Task: estimate the DFT-PBEsol result for W2GaSi3 in P4mm, No. 99.
Answer: average volume per atom 13.8 Å^3/atom

Q: What does OFR2 give for Ti2TaGeSi5 in C2?
A: The average volume per atom is 14.3 Å^3/atom.

Task: estimate the DFT-HSE06 result for calcium metagermanate perovskite in Pnma, No. 62 (under biaxial strain of -1.5% in the (100) plane).
Answer: calculated band gap 4.17 eV

Q: What does rev-vdW-DF2 give for Hf3AgGa2 in P4/mmm?
A: The density of electronic states g(E) within roughly 0.2 eV on either side of the Fermi level is 0.715 states/eV per atom.

Q: What does DFT-PBEsol give for BaAg2SiS4 in I-42m, No. 121?
A: The average volume per atom is 22.1 Å^3/atom.

Q: What does AM05 give for Ca8SnGeP2 in I4/mmm?
A: The density of electronic states g(E) within roughly 0.4 eV on either side of the Fermi level is 0.392 states/eV per atom.

Task: estimate the DFT-PBEsol result for SrPtZnSi2 in F222, No. 22.
Answer: average volume per atom 17.9 Å^3/atom

Task: estimate the DFT-PBEsol result for YCu4Zn2 in I4/mmm, No. 139.
Answer: average volume per atom 14.2 Å^3/atom